Computed values

formula, symmetry, method, remark, magnetic moment [μB per atom]
AsGeSe, Pnna, r2SCAN+rVV10, -, 0.00
PtZn3, Pm-3m, r2SCAN+rVV10, -, 0.00
Br₂GeSb₂, P3̄m1, r2SCAN+rVV10, -, 0.00
Ag₂PdSe, Cmcm, r2SCAN, -, 0.00
GeKO₄Sc, Pnma, r2SCAN+rVV10, -, 0.00
VCoAs, F-43m, r2SCAN, -, 0.33
MgAl8V3O16, P1, r2SCAN+U, -, 0.00
B₁₀Nb₂S₂SnTi₄, P6̄m2, r2SCAN, -, 0.00
As₂Co₂Hg, I4/mmm, r2SCAN, -, 0.00
Au₂Rh₃Th, Cmmm, r2SCAN, -, 0.00
Co₄Cu₃IrNi₄, P3̄m1, r2SCAN, the magnetic order is undecided, 0.89
Sb₂Zr, I4/mcm, r2SCAN, -, 0.00
BaY2GeO3N2, Fmmm, PBE0, -, 0.00
CaF₆Sr₂, Immm, r2SCAN+rVV10, -, 0.00
N₃NbTh, Pnma, HSE06, -, 0.00
Ga₂Mo, Cmcm, r2SCAN, -, 0.00